Computed values

Calculations on Ni$_{12}$Ga$_{7}$GeAs$_{4}$ in P$\bar{6}$m2, No. 187 with r2SCAN yield a net magnetization of 0.00 μB/atom.

Calculations on Ga$_{2}$Al$_{4}$O$_{7}$ in P$\bar{3}$, No. 147 with r2SCAN yield a net magnetization of 0.00 μB/atom.

With r2SCAN, we obtain for YAl$_{4}$N$_{5}$ in Cmc2$_{1}$, No. 36 a D$_{calc}$ of 3.83 g/cc, an energy relative to competing phases of 134 meV per atom and a cohesive energy of 5.81 eV per atom.

With r2SCAN+U, we obtain for CdFeInO4 in Imma a modulus of elasticity in shear of 50 GPa and a Young's modulus E of 136 GPa.

Calculations on HgBeSe$_{2}$ in R3m, No. 160 with r2SCAN+rVV10 yield a V/N of 22.5 Å³/atom.

With r2SCAN, we obtain for VN in R$\bar{3}$m, No. 166 a net magnetization of 0.00 μB/atom.

With DFT (r2SCAN), we obtain for ZnFe$_{2}$Te$_{4}$ in I$\bar{4}$, No. 82 (start: r²SCAN) a band gap of the r2SCAN starting point for G0W0 of 0.38 eV.

With r2SCAN, we obtain for Fe$_{5}$ZrO$_{8}$ in R3m, No. 160 a heat of formation of -1.93 eV per atom.

Calculations on NiIr$_{2}$O$_{5}$ in Pmn2$_{1}$, No. 31 with r2SCAN+U yield a V/N of 10.3 Å³/atom.

Calculations on Y5Si2 in Pmc21 with r2SCAN yield a site magnetic moment (max.) of 0.18 μ_B, a magnetic polarization J of 0.00 T, an unsigned degree of spin polarisation at E$_{F}$ of 0.00 % and an energy by which FM order is favored over the best competing order of -6 meV per magnetic atom.

Calculations on SbAs$_{3}$Te$_{6}$ in P2$_{1}$/m, No. 11 with HSE06, with r2SCAN's spin-orbit correction yield a theoretical energy gap of the cell's light-absorbing material of 0.59 eV.

Calculations on PdGeAs$_{2}$ in R$\bar{3}$, No. 148 with r2SCAN+rVV10 yield a V/N of 18.7 Å³/atom.